Calculated properties

## 12.5 cat% Al-doped polar orthorhombic ZrO2 (Pca21) with charge-compensating vacancies on 3.12% of the oxygen sites and dopants sequentially filling neighboring cation layers perpendicular to the c axis, Zr28Al4O62 cell at its equilibrium lattice parameters
PBEsol results
remark: not checked against measurements; the polar phase is strongly distorted
theoretical band gap (counting any defect levels): 3.69 eV

## ZnS in the NaCl (B1) structure containing 50% calcium on the metal sites, stress-free, Zn24Ca24S48 SQS supercell, one configuration
LDA results
remark: the same calculation in HSE06 missed its lab check
theoretical band gap (counting any defect levels): 1.88 eV

## 6.25 cat% Y-doped polar orthorhombic HfO2 (Pca21) with charge-compensating vacancies on 1.56% of the oxygen sites and dopants sequentially filling neighboring cation layers perpendicular to the c axis, uniform P → −P switching, O through the cation planes via Pbcm, unstressed Hf30Y2O63 cell
HSE06 on r²SCAN+rVV10 geometries results
theoretical band gap (at the transition state): 4.65 eV

## a bilayer of ZrSSe (S-Zr-Se from the bottom) on HfSe2 in AbC BcA stacking, sites lettered from the bottom, anions in capitals, strained to a common lattice
LDA results
remark: not checked against measurements; rough, as the gap is nearly or fully closed
theoretical band gap: 0.07 eV

## Hf0.5Zr0.5O2 with the monoclinic P21/c structure and dual cation substitution by Sc (12.5%) and W (6.25%), stress-free, Hf13Zr13Sc4W2O64 SQS supercell, one configuration
HSE06 on r²SCAN+rVV10 geometries results
remark: not checked against measurements
theoretical band gap (counting any defect levels): 3.79 eV

## non-polar orthorhombic (Pbcn) HfO2 with Sc on 6.25% of the cation sites and compensating vacancies on 1.56% of the O sites, clamped to the polar phase's (001) plane at -2% biaxial strain, in its own lowest orientation, one quasi-random Hf30Sc2O63 cell
PBEsol results
remark: not checked against measurements
theoretical band gap (counting any defect levels): 3.93 eV

## tin-doped zinc blende ZnO, 2.08% of cation sites, with vacancy compensation on 2.08% of cation sites, stress-free, Zn46SnO48 SQS supercell, one configuration
HSE06 on r²SCAN+rVV10 geometries results
remark: this method missed its lab check
theoretical band gap (counting any defect levels): 2.12 eV

## polar o-Hf0.5Zr0.5O2 co-doped on the cation sublattice with Ge (3.12%) and Ce (3.12%), stress-free, Hf15Zr15GeCeO64 SQS supercell, one configuration
HSE06 on r²SCAN+rVV10 geometries results
remark: not checked against measurements
theoretical band gap (counting any defect levels): 4.00 eV

## antipolar orthorhombic (Pbca) ZrO2 with Ba on 6.25% of the cation sites and W on 6.25% of the cation sites, stress-free, one quasi-random Zr28Ba2W2O64 cell
HSE06 on r²SCAN+rVV10 geometries results
remark: not checked against measurements
theoretical band gap (counting any defect levels): 3.52 eV

## (Zn, Hf) co-doped layered hexagonal AlN with 16.7% Zn and 16.7% Hf on the cation sites, layers held flat, Al32Zn8Hf8N48 SQS supercell, one configuration, coherent with wurtzite (0001) at +1% biaxial strain
PBEsol results
remark: the same calculation in HSE06 missed its lab check
theoretical band gap (counting any defect levels): 0.84 eV

## bilayer of GaSe-type Ga2SSe (Se-Ga-Ga-S from the bottom) on HfS2 in AbC AccA stacking, stacking notation starts at the bottom, capitals mark anions, common in-plane lattice imposed on the layers
optB86b-vdW results
remark: not checked against measurements
theoretical band gap: 0.78 eV

## (Zn, Si) co-doped layered hexagonal AlN with 16.7% Zn and 16.7% Si on the cation sites, layers held flat, Al32Zn8Si8N48 SQS supercell, one configuration, coherent with wurtzite (0001) at 0% biaxial strain
HSE06 on r²SCAN+rVV10 geometries results
remark: this method missed its lab check
theoretical band gap (counting any defect levels): 3.96 eV

## NaCl-type GaN with 25% Zn and 25% Sn substitution on the cation sublattice, stress-free, Ga24Zn12Sn12N48 SQS supercell, one configuration
PBEsol results
remark: the same calculation in HSE06 missed its lab check
theoretical band gap (counting any defect levels): 0.89 eV

## Ba/Ta co-doped orthorhombic Pbcn HfO2 with 6.25% Ba and 12.5% Ta on the cation sites, stress-free, Hf26Ta4Ba2O64 SQS supercell, one configuration
PBEsol results
remark: not checked against measurements
theoretical band gap (counting any defect levels): 3.64 eV

## polar orthorhombic (Pca21) Hf0.5Zr0.5O2 with Sr on 6.25% of the cation sites and W on 6.25% of the cation sites, stress-free, one quasi-random Hf14Zr14Sr2W2O64 cell
HSE06 on r²SCAN+rVV10 geometries results
remark: not checked against measurements
theoretical band gap (counting any defect levels): 4.00 eV

## N-doped m-HfO2 (P21/c), 3.12% of anion sites substituted, with 1.56% compensating O vacancies, clamping: polar-phase (001) plane at 0% biaxial strain, orientation: lowest in energy for this phase, cell: Hf32O61N2
HSE06 on r²SCAN+rVV10 geometries results
remark: not checked against measurements
theoretical band gap (counting any defect levels): 4.97 eV